Crystal & Space group & Case & Theory & Remark & Result \\
\hline
zincblende GaP & - & Fe-for-Ga substitution, substituted fraction x = 1/16 & PBE & doubtful & average distance from the dopant site to its 4 nearest neighbors 2.312 Å \\
stannite SnZnCu$_{2}$S$_{4}$ & - & Ga-for-Sn substitution, substituted fraction x = 1/4 & PBEsol & doubtful & average distance from the dopant site to its 4 nearest neighbors 2.319 Å \\
SiO$_{2}$ & P6$_{3}$22 & Ag-for-Si substitution, substituted fraction x = 1/12 & PBEsol & doubtful: the cell's symmetry or starting geometry may have kept it from a lower structure & average distance from the dopant site to its 4 nearest neighbors 2.007 Å \\
Si$_{7}$C & P$\bar{4}$3m & F-for-C substitution, substituted fraction x = 1/4 & PBE & - & average distance from the dopant site to its 4 nearest neighbors 2.807 Å; per-atom volume change ΔV/V$_{0}$ 5.090 % \\
SiCO$_{4}$ & P1 & Ge-for-C substitution (site 1 of 2), substituted fraction x = 1/4 & PBEsol & - & average distance from the dopant site to its 4 nearest neighbors 1.753 Å; per-atom volume change ΔV/V$_{0}$ 5.675 % \\
famatinite (Cu$_{3}$SbS$_{4}$) & - & Zn-for-Cu substitution (site 2 of 2), doped with 16.7% zinc & r2SCAN & doubtful & average distance from the dopant site to its 4 nearest neighbors 2.351 Å \\